Simulation summary

Mg_Al at the Σ3 (112)[1-10] STGB in CsCl-type RhAl, one solute per 0.87 nm² of boundary area / DFT (r2SCAN) (remark: not checked against measurements) / Rice-Wang change in the work of separation per solute atom (negative if embrittling) (solute at its most stable site on either fracture surface) -0.22 eV / change in the work of separation per area (solute at its most stable site on either fracture surface) -0.04 J/m² / free-surface segregation energy from a substitutional site in bulk RhAl (negative if bound) (solute at its most stable site on either fracture surface) -0.14 eV
amorphous In-Ga-Zn oxide (In:Ga:Zn = 3:2:1), O atom (bonded to 4 In; to 3 In without the defect; 3.97 Å from the defect) at interstitial H (charge -1; as H on metal; nearest metals Ga at 1.5 Å, In at 2.3 Å, Ga at 3.4 Å, Ga at 3.7 Å and Zn at 3.8 Å) / DFT (r2SCAN) (remark: not checked against measurements; a learned potential made the glass; usually not the lowest form at this charge; includes a lasting rearrangement of the glass; without the cell's charged background, about 0.2 eV higher per unit of positive charge; with the core hole its sign may differ) / initial-state O 1s binding-energy shift (relative to its element's mean in the defect-free film) 0.05 eV / initial-state O 1s binding-energy shift (relative to the same atom without the defect) 0.09 eV
alpha-quartz SiO2 [P3221], P on Si's site next to a vacancy of Si, net spin 1 μB at charge -2 and 0 μB at charge -3, in a metastable form at charge -3 / DD-r2SCAN (remark: one charge is never the lowest (negative U); an unsure charge correction; one vibration describes it poorly; such values missed their lab check) / Huang Rhys factor (charge -2, from the geometry of charge -3) 68 / effective phonon energy (charge -2, along the -2/-3 configuration coordinate) 21 meV / Huang Rhys factor (charge -3, from the geometry of charge -2) 73 / effective phonon energy (charge -3, along the -2/-3 configuration coordinate) 21 meV / emission width at 0 K (electron capture at charge -2) 0.62 eV / emission width at 0 K (hole capture at charge -3) 0.59 eV
HCO* on C6H6-precovered Mo(110), 1.7 C6H6 nm⁻², periodic surface cell of 1.75 square nanometres / rev-vdW-DF2 / net Bader charge on the adsorbate -1.22 e / work function change on adsorption 0.02 eV / highest harmonic wavenumber of the adsorbate 2878 cm-1
bare (-111) surface of monoclinic HfO2, C atom (in C3H5O2; bonded to 2 H and 2 C) of reacted EtCOOH (split into C3H5O2 (on Hf) and H (on O)), adsorbed at an areal density of 0.76/nm² / r2SCAN ΔSCF on r2SCAN+rVV10 geometries (remark: not checked against measurements; other products may be lower) / core-level C 1s binding-energy shift (relative to C bonded to 2 H and 2 C in gaseous EtCOOH) -0.94 eV / initial-state part of the C 1s shift (relative to C bonded to 2 H and 2 C in gaseous EtCOOH) 0.21 eV / final-state (screening) part of the C 1s shift (relative to C bonded to 2 H and 2 C in gaseous EtCOOH) -1.15 eV
low-density amorphous InGaZnO4 (mass density 5.53 g/cm³) containing an H_i defect, S2 (168-atom structural model) / DD-PBE0 + transition-state theory with r2SCAN prefactors (remark: a learned potential made the glass; the activation energy is too high, to judge by measurements) / log10 of the defect's diffusivity in cm²/s (charge +1, at 100 °C) -18.5 / log10 of the defect's diffusivity in cm²/s (charge +1, at 200 °C) -14.9 / log10 of the defect's diffusivity in cm²/s (charge +1, at 300 °C) -12.6
monoclinic zirconium(IV) oxide, In substitutional on Zr (InZr), charge 0, spin 1/2, about C1 symmetry, nucleus: In with 6 O at 2.10 to 2.36 Å, part of the defect, 2.5 Å from the atom with the most spin / hybrid DFT (HSE06) (remark: a lower, rearranged state exists; the isotropic part lacks core polarization) / isotropic ¹¹⁵In hyperfine coupling a -128 MHz / axial ¹¹⁵In hyperfine coupling b (A∥ = a + 2b) 2.53 MHz
lone Sb adatom on an octahedrally coordinated (1T) HfS2 monolayer / r2SCAN+rVV10 / distance to the nearest S atom (at its lowest site) 2.43 Å / height above the clean surface's outermost atom (at its lowest site) 1.94 Å / Bader charge (at its lowest site) 0.35 e / magnitude of its Hirshfeld spin moment (at its lowest site) 0.83 μB
amorphous In-Zn oxide (In:Zn = 2:1), In atom (neighbours O at 2.01, 2.15, 2.35, 2.36 and 2.50 Å; H at 1.76 Å; nearest metal Zn at 3.07 Å; 1.76 Å from the defect) at an O vacancy holding one H (charge -1; as H on metal; the missing O was bonded to 3 In and 1 Zn; nearest metals In at 1.9 Å, In at 2.1 Å, In at 2.6 Å, Zn at 2.7 Å and In at 2.9 Å) / HSE06 on r2SCAN geometries (remark: such values missed their lab check, which had only other elements; a learned potential made the glass; it may ionize in a larger cell; metals trap two of the electrons, and in HSE06 such forms are almost never as stable as charge +1) / quadrupole coupling C_Q of ¹¹⁵In -451 MHz / field-gradient asymmetry η 0.55
sapphire (aluminum(III) oxide), Nb substitutional on Al (NbAl), charge +1, spin 1/2, about C1 symmetry, nucleus: O with 3 Al at 1.84 to 2.01 Å and 1 Nb at 1.99 Å, 1.99 Å from the atom with the most spin / hybrid DFT (HSE06) / principal ¹⁷O hyperfine value (smallest in size) 5.88 MHz / principal ¹⁷O hyperfine value (middle in size) 7.15 MHz / principal ¹⁷O hyperfine value (largest in size) -15.8 MHz / core-polarization part of the isotropic ¹⁷O hyperfine coupling 3.79 MHz
dissociation step O2(a) → 2 O(a) over Rh(211) with an acac surface density of 1.7 nm⁻², 1.78 nm² cell, acac: acetylacetonate / optB88-vdW//rev-vdW-DF2 (remark: the same calculation in rev-vdW-DF2 missed its lab check on clean surfaces' barriers; any barrier to entering the layer is left out) / energy of the transition state relative to the gas-phase reactant -2.15 eV
initially bare W(110), then modified (added H: 4.7 per nm²), recoil ejection of WH from the surface, kick along the outward normal to the group WH as a whole with ligands that it shared with its neighbours, which has 10 W-W, 1 W-H and 2 H-W bonds to the surface and whose W lies 1.11 Å below the highest atom, 0.85 nm² cell at 0 K, one trajectory after a recoil of 11.4 eV, the departing fragment being the kicked atoms with any ligands that hung on them, less any that have broken away / r2SCAN molecular dynamics / force pulling the departing fragment back (at 16.19 fs) 3.83 eV/Å / force pulling the departing fragment back (at 31.59 fs) 3.02 eV/Å / force pulling the departing fragment back (at 48.84 fs) 3.75 eV/Å / force pulling the departing fragment back (at 70.84 fs) 3.59 eV/Å / force pulling the departing fragment back (at 95.04 fs) 2.68 eV/Å / force pulling the departing fragment back (at 125.43 fs) 1.87 eV/Å
gas-phase protolysis Ru(Me-amd)2(CO)2 + HI → Ru(Me-amd)I(CO)2 + HMe-amd, HMe-amd: N,N'-dimethylacetamidine, Me-amd: N,N'-dimethylacetamidinate / PW6B95-D3(BJ)//ωB97X-D3(BJ) (remark: the same calculation in ωB97M-V missed its lab check on activation energies) / transition-state enthalpy at 298 K (relative to the separated reactants, singlet path, step 2 of 2) -43.5 kJ/mol
single niobium adatom at an A-type step, with its square microfacet, on Al(111) / transition-state theory on r2SCAN+rVV10 (remark: this method missed its lab check on barriers; the adatom is metastable, as it's lower once it enters or rearranges the surface; functionals disagree on its spin; the prefactor is assumed, and may be tenfold off; only a scale, as the barrier is under 3 kT) / rate per path of descending the step by exchange (25 °C) 1.4e+12 s⁻¹ / rate per path of descending the step by exchange (100 °C) 1.5e+12 s⁻¹ / rate per path of descending the step by exchange (250 °C) 1.7e+12 s⁻¹ / rate per path of descending the step by exchange (400 °C) 1.9e+12 s⁻¹
niobium-doped cubic-phase SrTiO3 (Pm-3m) (Nb on 3.7% of Ti sites, 6.2×10²⁰ Nb atoms per cm³), periodic neutral impurities, r2SCAN lattice of the undoped host, spin-orbit coupling neglected / TASK on r2SCAN geometries (remark: the same calculation in HSE06 missed its lab check; forms that distort the whole host were lower) / optical effective mass (undoped host with as many electrons in rigid bands) 0.748 m_e / unscreened plasma energy (undoped host with as many electrons in rigid bands) 1.07 eV
cadmium(II) telluride (CdTe) [F-43m], S_Te substitutional defect at a 30° Shockley partial with Cd core, Burgers vector 1/6⟨112⟩, line along ⟨110⟩, glide plane (111), core structure: glide set, unreconstructed, one defect per 18.5 Å of line / HSE06 on r2SCAN geometries (remark: not checked against measurements) / most stable charge state (at the core, Fermi level at mid-gap) 0.00 e / most stable charge state (in the bulk, Fermi level at mid-gap) 0.00 e